Simulation summary

[hybrid DFT (HSE06)] 4H-SiC [P63mc], O on C's site next to O on C's site, 4H polytype, charge +1, spin 1/2, on the hexagonal site of C and the hexagonal site of C, about C1 symmetry (remark: this charge is never the stable one): net spin on all the C atoms = 0.23 electrons, net spin on all the O atoms = 0.09 electrons, net spin on all the Si atoms = 0.69 electrons
[hybrid DFT (HSE06)] α-quartz silica [P3₂21, No. 154], pair made of Mg on the Si site and C on the O site, charge 0, spin 1, about C1 symmetry (remark: the ground state is unsure): net spin on all the C atoms = 1.57 electrons, net spin on all the Mg atoms = 0.01 electrons, net spin on all the O atoms = 0.31 electrons, net spin on all the Si atoms = 0.11 electrons
[PBEsol on HSE06 geometries] cubic diamond (carbon), Cl on a lattice site, charge 0, spin 3/2, about C2v symmetry (remark: the ground state is unsure): net spin on all the C atoms = 2.43 electrons, net spin on all the Cl atoms = 0.57 electrons